compound, case, functional, remark, result
gaseous Zr(NMe2)3(OSiH3), -, PBE0-D3(BJ), -, Zr-N distance (centre to ligand) 2.035 Å; Zr-O distance (centre to ligand) 1.986 Å; intrinsic atomic orbital charge on the central Zr 1.45 e; Bader charge on the central Zr 2.45 e
bare (-111) surface of monoclinic HfO₂, "C atom (in C5HF6O2; bonded to O and 2 C; one of 2 alike) of reacted hexafluoroacetylacetone (enol) (split into C5HF6O2 (on Hf) and H (on O)), θ = 0.76 nm⁻²", r2SCAN on r2SCAN+rVV10 geometries, other products may be lower, Bader charge of C (ground state) 0.89 e